Simulation summary

When monoclinic CoNi3Si4 in Pm is calculated with r2SCAN, the energy of formation is -0.47 eV/atom. We ran r2SCAN on orthorhombic TiTaC in Pmn21 and found that its energy of formation is -0.69 eV/atom. When Hf6MnBi2 in P-62m is calculated with r2SCAN, the energy of formation is -0.20 eV/atom. We ran r²SCAN+rVV10 on monoclinic AuSbTe3 in C2/m (spin-unpolarized) and found that its energy of formation is -0.05 eV/atom. We ran r2SCAN on orthorhombic NbMnCo in Imma and found that its energy of formation is -0.08 eV/atom. We ran r2SCAN on monoclinic VMo2N4 in Pm and found that its energy of formation is -0.77 eV/atom. We ran r²SCAN+rVV10 on AgRuS3 in Pca21 and found that its energy of formation is -0.32 eV/atom. We ran r²SCAN+rVV10 on Cs5CuGaSb3 in R3m and found that its energy of formation is -0.41 eV/atom. When monoclinic Cs4NaPbNS3 in P21/c is calculated with r2SCAN, the energy of formation is -0.98 eV/atom. When orthorhombic Y2RuO6 in P212121 is calculated with r2SCAN, the energy of formation is -2.57 eV/atom. When orthorhombic YMoSe3 in Pnma is calculated with r²SCAN+rVV10, the energy of formation is -1.31 eV/atom. We ran r2SCAN on Ba4CuInBi4 in Amm2 and found that its energy of formation is -0.87 eV/atom. When tetragonal Sr3Sc2O5Se in P4/mmm is calculated with r2SCAN, the energy of formation is -3.27 eV/atom. When cubic Fe4GaS8 in F-43m is calculated with r2SCAN, the energy of formation is -0.47 eV/atom. We ran r2SCAN on monoclinic Ti3MoN5 in P21 and found that its energy of formation is -1.47 eV/atom. We ran r2SCAN on Be2SiO4 in Pnnm and found that its energy of formation is -2.85 eV/atom. Experimentally, Be2SiO4 (phenakite, R-3) has a formation enthalpy of -2143.1 kJ/mol (298 K). When monoclinic Lu4FeSbO10 in Pm is calculated with r²SCAN+U, the energy of formation is -3.12 eV/atom. When Ba2NiAlN3 in Cmcm is calculated with r2SCAN, the energy of formation is -0.78 eV/atom. When wurtzite GaAs is calculated with r²SCAN+rVV10, the energy of formation is -0.43 eV/atom. In the lab, GaAs (F-43m) shows a formation enthalpy of -71 kJ/mol (298 K). When In2VTe4 in P-3m1 is calculated with r²SCAN+rVV10, the energy of formation is -0.49 eV/atom. We ran r²SCAN+U on monoclinic BaNiInO4 in Cc and found that its energy of formation is -1.90 eV/atom. We ran r2SCAN on tetragonal SrCaMoO5 in I4/mmm and found that its energy of formation is -2.61 eV/atom. When MnAu2Sn3 in R-3c is calculated with r2SCAN, the energy of formation is -0.10 eV/atom. When orthorhombic MoOF in Pmn21 is calculated with r²SCAN+U, the energy of formation is -2.27 eV/atom. When monoclinic Ag2ZnSb in P2/m is calculated with r²SCAN+rVV10, the energy of formation is 0.00 eV/atom. We ran r²SCAN+U on tetragonal Ca2Cu5CoO8 in P-4m2 and found that its energy of formation is -1.47 eV/atom. When monoclinic SiAs2Se5 in P21/m is calculated with r²SCAN+rVV10, the energy of formation is -0.24 eV/atom. We ran r2SCAN on Zr5FeAu2 in Cmcm and found that its energy of formation is -0.33 eV/atom. We ran r²SCAN+rVV10 on orthorhombic GaGeF7 in Pnna and found that its energy of formation is -2.73 eV/atom. We ran r2SCAN on orthorhombic Ba2ReCO3 in Immm and found that its energy of formation is -1.71 eV/atom. When Ba3Sb2O8 in R-3m is calculated with HSE06, the energy of formation is -2.16 eV/atom. We ran r²SCAN+rVV10 on monoclinic Bi2GeS5 in C2/m and found that its energy of formation is -0.32 eV/atom.